compound, symmetry, system, functional, remark, formation energy [eV per atom]
Zr3TaC2N2, "R-3m, #166", -, SG4, doubtful: it includes the strain energy of another functional's geometry, -1.4
MgTaRh2, "I4/mmm, #139", -, DFT (r2SCAN), -, -0.6
RuSn2, "I4/mcm, #140", -, hybrid DFT (HSE06), doubtful: it includes the strain energy of another functional's geometry, -0.2
Ca2La2AlGaS8, "Pm, #6", -, hybrid DFT (HSE06), -, -1.8
ZrTe5, "Cmcm, #63", -, BEEF-vdW, doubtful: it includes the strain energy of another functional's geometry, -0.5
Mg4IrCu2, "R-3m, #166", -, r2SCAN+SOC, -, -0.1
SrCaMgP2, "Cmc2_1, #36", -, DFT (r2SCAN), -, -1.3
Tl2ZnF4, "I4/mmm, #139", -, r2SCAN+SOC, -, -2.2
KCuHfS3, "Cmcm, #63", -, PET-OMat-S (machine-learned potential), -, -1.3
MnW3B8, "Pm, #6", -, r2SCAN-L, doubtful: it includes the strain energy of another functional's geometry, -0.3
Sr3Mg2Cd2La, "I4mm, #107", -, DFT (r2SCAN), -, -0.2
Ba3In2Bi3Sb, Cm, -, AM05, doubtful: it includes the strain energy of another functional's geometry, -0.7
CoAg, "P-3m1, #164", -, r2SCAN+rVV10, -, 0.3
Hf2SnSSe5, "Cm, #8", -, rVV10, -, -1.0
Cs2ThI6, P-3m1, -, DFT-PBEsol, -, -1.6
Sn2CdPb2SeTe4, Amm2, -, DFT-PBEsol, -, -0.3
BaPt2In, "P6_3/mmc, #194", -, MACE-MPA-0 (machine-learned potential), -, -0.7
Ag3AsO3, R3c, -, MACE-MPA-0 (machine-learned potential), -, -0.6
Ba4As2S, "Fd-3m, #227", -, DFT-PBEsol, -, -1.3
RbNbCl6, "R-3, #148", -, AM05, doubtful: it includes the strain energy of another functional's geometry, -1.5
BiSbSi2O7, C2, -, SevenNet-0+D3(BJ) (machine-learned potential), -, -2.2
Cu2HfSe2S, "P2_1/m, #11", -, optB88-vdW, doubtful: it includes the strain energy of another functional's geometry, -0.8
Nb4GeSe8, "C2/m, #12", "two-dimensional structure, 1-layer", r2SCAN+SOC, doubtful: it includes the strain energy of another functional's geometry, -0.9
BaN3Cl, P21/m, -, DFT (r2SCAN), -, -1.1
La4Zn2In, "R-3m, #166", -, WC, doubtful: it includes the strain energy of another functional's geometry, -0.2
Sr2Ag2In, "C2/c, #15", -, DFT (r2SCAN), doubtful: it includes the strain energy of another functional's geometry, -0.4
La6SbTe3S2, "C2/m, #12", -, BEEF-vdW, doubtful: it includes the strain energy of another functional's geometry, -1.7
PdAg2F5, "C2/c, #15", -, GAM, doubtful: it includes the strain energy of another functional's geometry, -1.3
ordered Rb0.5Li0.5Br, "Immm, #71", -, PET-OMAD-S (machine-learned potential), -, -1.7
V3Au2, "I4/mmm, #139", -, hybrid DFT (HSE06), doubtful: it includes the strain energy of another functional's geometry, -0.1
Mg2Au3Ag3, "Immm, #71", -, DFT-PBEsol, -, -0.3
RhPt4, "R-3m, #166", -, SOGGA, doubtful: it includes the strain energy of another functional's geometry, 0.0